Calculations on Ru(EtCp)2 adsorbed on hydroxylated wurtzite ZnO(0001), with 5.6 bridging OH per nm² (0.92 intact molecules per nm²) with HSE06-D3//r2SCAN+rVV10 (remark: not checked against measurements; the slab has an unscreened polarization field) yield an adsorption energy (negative if bound) of -1.17 eV.
Calculations on C<sub>2</sub>H<sub>5</sub>-precovered Ru(0001) (5.9 C<sub>2</sub>H<sub>5</sub> per nm²) with adsorbed HCHO (A = 1.02 nm²) with RPBE//rev-vdW-DF2 (remark: the same calculation in rev-vdW-DF2 missed its lab check on clean surfaces) yield an adsorption energy E<sub>ads</sub> (negative = bound) of 0.14 eV and an adsorption energy relative to that on the clean surface (positive = destabilized) of 0.72 eV.
With ωB97M-V//r2SCAN+rVV10, we obtain for Si<sub>2</sub>Cl<sub>6</sub> on fluorinated anatase TiO<sub>2</sub>(101) (5.2 terminal and 5.2 bridging F per nm²) (0.86 intact molecules per nm²) (remark: not checked against measurements) an adsorption energy (negative if bound) of -0.54 eV.
Calculations on EtSH adsorbed on amorphous Si3N4 with 4.3 F and 4.3 NH per nm² (0.86 intact molecules per nm²) with ωB97M-V//r2SCAN+rVV10 (remark: not checked against measurements; one small patch, and a learned potential made the glass; the surface is metastable, as it has a lower form) yield an adsorption energy (negative if bound) of -0.62 eV.
With HSE06-D3//r2SCAN+rVV10, we obtain for (benzene)(1,3-cyclohexadiene)ruthenium adsorbed on bare Cu2O(111) (coverage 0.81 per nm², intact) (remark: not checked against measurements; partly dissociated, with a bond stretched by over 18%; the surface is metastable, as it has a lower form) an adsorption energy (negative if bound) of -2.04 eV.
With RPBE//rev-vdW-DF2, we obtain for Ti(C<sub>6</sub>H<sub>6</sub>)<sub>2</sub>/C54-TiSi<sub>2</sub>(111) (Si termination, C<sub>6</sub>H<sub>6</sub> precoverage 1.7 nm⁻²) (A = 1.82 nm²) (remark: the same calculation in rev-vdW-DF2 missed its lab check on clean surfaces) an adsorption energy E<sub>ads</sub> (negative = bound) of 0.35 eV.
With RPBE-D3//r2SCAN+rVV10, we obtain for adsorption structure of PH<sub>3</sub> on bare, non-hydroxylated m-WO<sub>3</sub>(001) (0.92 intact molecules per nm²) (remark: not checked against measurements) an adsorption energy (negative if bound) of -0.65 eV.
Calculations on the MoF<sub>5</sub> adsorbate on a tetragonal MoSi<sub>2</sub>(112) slab with Si termination and a pre-existing Mo adlayer of 19.4 atoms nm⁻² (A = 1.24 nm²) with r2SCAN+rVV10//rev-vdW-DF2 (remark: the same calculation in rev-vdW-DF2 missed its lab check on clean surfaces; the surface itself rearranges; an adsorbed state may be short-lived; it may split as it lands) yield an adsorption energy E<sub>ads</sub> (negative = bound) of -6.70 eV and an adsorption energy relative to that on the clean surface (positive = destabilized) of -3.29 eV.
Calculations on MoOCl on Si-terminated Mo<sub>3</sub>Si(110) with 11.8 O atoms per nm² preadsorbed (A = 1.35 nm²) with optB88-vdW//rev-vdW-DF2 (remark: the same calculation in rev-vdW-DF2 missed its lab check on clean surfaces; the surface itself rearranges; the layer rearranges into a higher form than its reference, and a lower one may exist; the layer has a lower arrangement that the search missed) yield an adsorption energy E<sub>ads</sub> (negative = bound) of -4.82 eV and an adsorption energy relative to that on the clean surface (positive = destabilized) of 0.27 eV.
With r2SCAN+rVV10, we obtain for OH-adsorbed graphite(0001) (0.77 intact molecules per nm²) (remark: not checked against measurements) an adsorption energy (negative if bound) of -0.59 eV.
With rev-vdW-DF2, we obtain for Al(CH<sub>3</sub>)<sub>3</sub> at Al-terminated TiAl(110) (γ phase) precovered by 6.6 I per nm² (A = 1.37 nm²) (remark: this method missed its lab check on clean surfaces; the surface itself rearranges; may include a further rebuilding of the surface) an adsorption energy E<sub>ads</sub> (negative = bound) of -0.53 eV.
With optB88-vdW//rev-vdW-DF2, we obtain for (CH<sub>3</sub>)<sub>3</sub>CNH<sub>2</sub> on EtCp-precovered Mo(110) (2.3 EtCp/nm²) (A = 1.75 nm²) (remark: the same calculation in rev-vdW-DF2 missed its lab check on clean surfaces) an adsorption energy E<sub>ads</sub> (negative = bound) of -0.92 eV.